TiTaMn2 in Fm-3m
functional: r2SCAN meta-GGA
volume-specific absorption cross-section σ$_{abs}$/V of a small sphere in H₂O (400–700 nm): 7.1 μm²/μm³
volume-specific absorption cross-section σ$_{abs}$/V of a small sphere in H₂O (700–1350 nm): 5.6 μm²/μm³

Be(H$_{2}$PO$_{2}$)$_{2}$ in P4$_{1}$2$_{1}$2
functional: r2SCAN+rVV10
electron effective mass: 3.80 m_e

Ti$_{4}$ZnGe$_{7}$ in I$\bar{4}$m2
functional: r2SCAN meta-GGA
ε$_{1}$ at 633 nm: 12
imaginary part of the relative permittivity at 633 nm: 26

Tl$_{2}$PbHfS$_{4}$ in C2/c
functional: r2SCAN+rVV10
elastic constant C$_{11}$: 82.3 GPa
elastic constant C$_{12}$: 25.9 GPa
elastic constant C$_{13}$: 35.2 GPa
elastic constant C$_{22}$: 91.4 GPa
elastic constant C$_{23}$: 38.1 GPa
elastic constant C$_{33}$: 71.5 GPa

Co2(AsO4)Cl in P21/m
functional: r2SCAN+U
average Bader volume of Co: 9.7 Å^3
average Bader volume of As: 7.8 Å^3
average Bader volume of O: 14.9 Å^3
average Bader volume of Cl: 25.3 Å^3

Pt$_{2}$Cu$_{5}$ in C2/c
functional: r2SCAN meta-GGA
closest Cu–Cu contact distance: 2.51 Å
minimum platinum–copper bond distance d$_{min}$: 2.56 Å

Nb$_{6}$FeCo in Pm$\bar{3}$
functional: r2SCAN meta-GGA
K$_{0}$: 180 GPa

Ca3AgGa2 in P4/mmm
functional: r2SCAN meta-GGA
modulus of rigidity: 26.1 GPa
elastic modulus: 64.9 GPa
Poisson ratio (ν): 0.24
mass density: 4.15 g/cm³
bulk modulus (K): 41.7 GPa
universal anisotropic index: 0.77